| Formula | Space group | System | Functional | Remark | Result |
|---|---|---|---|---|---|
| monoclinic Zn2Mg2Se3S | C2, no. 5 | - | DFT (r2SCAN) | - | ⟨ε∞⟩ 5.019; orientationally averaged refractive index in the long-wavelength limit 2.240 |
| Al5N2Sb2P | Cm | - | DFT-PBEsol | - | N(E) within ~0.4 eV of EF 0.192 states/eV per atom; highest zone-center phonon frequency of the computed cell 639.2 1/cm |
| tetragonal CoRhYP2 | I-4m2, no. 119 | - | hybrid DFT (HSE06) | not the ground state | N(E) within ~0.2 eV of EF 0.202 states/eV per atom; spin polarisation in the vicinity of the Fermi level 17.28 %; arithmetic mean of the Voigt and Reuss shear moduli 95.07 GPa; Young's modulus (Voigt–Reuss–Hill average) 236.7 GPa; elastic modulus C11 279.0 GPa; elastic modulus C12 74.78 GPa |
| rhombohedral CdPd2La | R-3m, no. 166 | - | SCAN+rVV10 | - | cell volume per atom 21.7 Å³ per atom |
| MnPd2PtO6 | Cmmm | +0.75% biaxial strain in the (001) plane | DFT-PBEsol | - | net magnetization 0.34 μ_B/atom |
| monoclinic SnMo5 | P2/m, no. 10 | - | PET-MAD-S 1.6 (machine-learned potential) | - | cell volume per atom 16.4 Å³ per atom |
| tetragonal Cd4SnSe5 | I-4, no. 82 | - | DFT (r2SCAN) | doubtful | reciprocal of the direction-averaged inverse hole effective mass 5.679 m0 |
| orthorhombic GaCu2Y2 | Cmmm, no. 65 | - | DFT-PBEsol | - | cell volume per atom 19.3 Å³ per atom |